DFT results

At the r2SCAN level, intermetallic Pd9InAl2 (P4/mmm, no. 123) shows a unscreened plasma energy of free electrons of 5.12 eV, a least unscreened plasma energy over polarisations of 4.95 eV, a plasmonic quality −ε1/ε2 at 633 nm of 0.10, a sunlight absorbed by an opaque piece of 37 %, a daylight through a 10 nm film of 16 % and a width of hyperbolic range of 0.00 eV. At the r2SCAN level, the calcium gold phosphide Ca2Au3P (Pmm2, no. 25) shows a unscreened plasma energy of free electrons of 4.74 eV, a least unscreened plasma energy over polarisations of 3.91 eV, a lowest plasmon of 11.71 eV, a sunlight absorbed by an opaque piece of 50 %, a daylight through a 10 nm film of 47 % and a width of hyperbolic range of 0.16 eV. According to r2SCAN, FeCo5 (P-62m) has a unscreened plasma energy of free electrons of 6.55 eV, a least unscreened plasma energy over polarisations of 6.49 eV, a plasmonic quality −ε1/ε2 at 633 nm of 0.03, a sunlight absorbed by an opaque piece of 32 %, a daylight through a 10 nm film of 13 % and a width of hyperbolic range of 0.00 eV. According to r2SCAN, intermetallic Ti3Rh2Au3 (P-62m, no. 189) has a unscreened plasma energy of free electrons of 2.74 eV, a least unscreened plasma energy over polarisations of 2.63 eV, a lowest plasmon of 11.03 eV, a sunlight absorbed by an opaque piece of 42 %, a daylight through a 10 nm film of 21 % and a width of hyperbolic range of 0.00 eV. At the r2SCAN level, intermetallic MgRuZn2 (P4/mmm, no. 123) shows a unscreened plasma energy of free electrons of 5.25 eV, a least unscreened plasma energy over polarisations of 4.45 eV, a lowest plasmon of 15.27 eV, a sunlight absorbed by an opaque piece of 46 %, a daylight through a 10 nm film of 39 % and a width of hyperbolic range of 0.00 eV. At the r2SCAN level, Hf4AlSi4 (C2/m) shows a unscreened plasma energy of free electrons of 3.42 eV, a least unscreened plasma energy over polarisations of 3.08 eV, a lowest plasmon of 18.43 eV, a sunlight absorbed by an opaque piece of 45 %, a daylight through a 10 nm film of 24 % and a width of hyperbolic range of 0.00 eV. According to r2SCAN, the platinum tin selenide Pt2SnSe3 (P-3m1, no. 164) has a unscreened plasma energy of free electrons of 3.69 eV, a least unscreened plasma energy over polarisations of 3.22 eV, a lowest plasmon of 19.34 eV, a sunlight absorbed by an opaque piece of 44 %, a daylight through a 10 nm film of 27 % and a width of hyperbolic range of 0.00 eV. According to r2SCAN, WRh4Zn3 (P4/mmm) has a unscreened plasma energy of free electrons of 3.42 eV, a least unscreened plasma energy over polarisations of 3.20 eV, a lowest plasmon of 14.44 eV, a sunlight absorbed by an opaque piece of 44 %, a daylight through a 10 nm film of 14 % and a width of hyperbolic range of 0.00 eV. According to r2SCAN, intermetallic TiFe4Sn (F-43m, no. 216) has a unscreened plasma energy of free electrons of 2.15 eV, a lowest plasmon of 15.64 eV, a plasmonic quality −ε1/ε2 at 633 nm of 0.09, a sunlight absorbed by an opaque piece of 41 %, a daylight through a 10 nm film of 20 % and a mean interband ε2 from 800 to 2500 nm of 45. At the r2SCAN level, intermetallic PtAu2Ga6 (Immm, no. 71) shows a unscreened plasma energy of free electrons of 7.44 eV, a least unscreened plasma energy over polarisations of 7.31 eV, a lowest plasmon of 14.85 eV, a plasmonic quality −ε1/ε2 at 633 nm of 0.85, a sunlight absorbed by an opaque piece of 26 % and a daylight through a 10 nm film of 31 %. At the r2SCAN level, intermetallic Nb12RhSn3 (Pmmm, no. 47) shows a unscreened plasma energy of free electrons of 2.32 eV, a least unscreened plasma energy over polarisations of 1.92 eV, a lowest plasmon of 19.57 eV, a plasmonic quality −ε1/ε2 at 633 nm of 0.23, a sunlight absorbed by an opaque piece of 36 % and a daylight through a 10 nm film of 16 %. At the r2SCAN level, ZrTiBi (Cmcm) shows a unscreened plasma energy of free electrons of 2.59 eV, a least unscreened plasma energy over polarisations of 2.11 eV, a lowest plasmon of 17.15 eV, a sunlight absorbed by an opaque piece of 46 %, a daylight through a 10 nm film of 24 % and a width of hyperbolic range of 0.00 eV. At the r2SCAN level, intermetallic Pd5Cu7 (C2/m, no. 12) shows a unscreened plasma energy of free electrons of 5.96 eV, a least unscreened plasma energy over polarisations of 5.51 eV, a plasmonic quality −ε1/ε2 at 633 nm of 0.57, a sunlight absorbed by an opaque piece of 33 %, a daylight through a 10 nm film of 27 % and a width of hyperbolic range of 0.00 eV. At the r2SCAN level, intermetallic MgCuSn (P-62m, no. 189) shows a unscreened plasma energy of free electrons of 6.21 eV, a least unscreened plasma energy over polarisations of 4.92 eV, a lowest plasmon of 13.48 eV, a plasmonic quality −ε1/ε2 at 633 nm of 0.23, a sunlight absorbed by an opaque piece of 28 % and a daylight through a 10 nm film of 16 %. According to r2SCAN, the titanium phosphide Ti2P (I4/mmm, no. 139) has a unscreened plasma energy of free electrons of 3.75 eV, a least unscreened plasma energy over polarisations of 2.48 eV, a lowest plasmon of 19.21 eV, a plasmonic quality −ε1/ε2 at 633 nm of 0.27, a sunlight absorbed by an opaque piece of 42 % and a daylight through a 10 nm film of 30 %. According to r2SCAN, Y3Pd7Ag2 (R-3m) has a unscreened plasma energy of free electrons of 3.06 eV, a least unscreened plasma energy over polarisations of 2.91 eV, a lowest plasmon of 8.44 eV, a plasmonic quality −ε1/ε2 at 633 nm of 0.23, a sunlight absorbed by an opaque piece of 38 % and a daylight through a 10 nm film of 23 %. According to r2SCAN, intermetallic Ti3Au4Al (I4/mmm, no. 139) has a unscreened plasma energy of free electrons of 3.77 eV, a least unscreened plasma energy over polarisations of 1.50 eV, a lowest plasmon of 12.24 eV, a plasmonic quality −ε1/ε2 at 633 nm of 0.12, a sunlight absorbed by an opaque piece of 45 % and a daylight through a 10 nm film of 30 %. At the r2SCAN level, intermetallic LaAgInGa2 (I-4m2, no. 119) shows a unscreened plasma energy of free electrons of 4.05 eV, a least unscreened plasma energy over polarisations of 3.42 eV, a lowest plasmon of 12.83 eV, a sunlight absorbed by an opaque piece of 43 %, a daylight through a 10 nm film of 20 % and a width of hyperbolic range of 0.00 eV. According to r2SCAN, intermetallic Ba2Ni3Ga5 (Ibam, no. 72) has a unscreened plasma energy of free electrons of 2.90 eV, a least unscreened plasma energy over polarisations of 2.09 eV, a lowest plasmon of 11.60 eV, a plasmonic quality −ε1/ε2 at 633 nm of 0.32, a sunlight absorbed by an opaque piece of 41 % and a daylight through a 10 nm film of 33 %. At the r2SCAN level, intermetallic Au3Bi (Pmmn, no. 59) shows a unscreened plasma energy of free electrons of 5.58 eV, a least unscreened plasma energy over polarisations of 5.14 eV, a lowest plasmon of 10.98 eV, a plasmonic quality −ε1/ε2 at 633 nm of 0.33, a sunlight absorbed by an opaque piece of 33 % and a daylight through a 10 nm film of 20 %. According to r2SCAN, Ag4Te2Se (C2/m, no. 12) has a unscreened plasma energy of free electrons of 1.86 eV, a least unscreened plasma energy over polarisations of 1.08 eV, a lowest plasmon of 11.87 eV, a sunlight absorbed by an opaque piece of 62 %, a daylight through a 10 nm film of 43 % and a width of hyperbolic range of 0.10 eV. According to r2SCAN, intermetallic Sc3CoRu2Sn3 (P-62m, no. 189) has a unscreened plasma energy of free electrons of 3.39 eV, a least unscreened plasma energy over polarisations of 2.63 eV, a lowest plasmon of 16.01 eV, a sunlight absorbed by an opaque piece of 48 %, a daylight through a 10 nm film of 24 % and a width of hyperbolic range of 0.00 eV. At the r2SCAN level, intermetallic Sc2Ir2Zn (C2/c, no. 15) shows a unscreened plasma energy of free electrons of 2.43 eV, a least unscreened plasma energy over polarisations of 2.23 eV, a lowest plasmon of 12.24 eV, a sunlight absorbed by an opaque piece of 47 %, a daylight through a 10 nm film of 23 % and a width of hyperbolic range of 0.00 eV. According to r2SCAN, intermetallic Ca2Ag3Zn4Al (P-4m2, no. 115) has a unscreened plasma energy of free electrons of 5.76 eV, a least unscreened plasma energy over polarisations of 4.19 eV, a lowest plasmon of 10.73 eV, a plasmonic quality −ε1/ε2 at 633 nm of 2.1, a sunlight absorbed by an opaque piece of 20 % and a daylight through a 10 nm film of 39 %.